Formula; System; Functional; Remark; ¹⁷O QCC (C_Q) [MHz]; Electric field gradient asymmetry parameter
amorphous phase of InGaZnO4 (3 K/ps quench); "O atom (neighbours Ga at 1.80 Å (which has 4 O), Ga at 1.85 Å (4 O), In at 2.16 Å (6 O); 3.65 Å from the defect) at an O vacancy holding one H (charge +1; as H on metal; the missing O was bonded to 1 In, 1 Ga and 2 Zn; nearest metals Zn at 1.8 Å, In at 2.2 Å, Zn at 2.3 Å, Zn at 3.0 Å and Ga at 3.1 Å)"; HSE06 on r2SCAN geometries; "such values missed their lab check; a learned potential made the glass"; 5.47; 0.42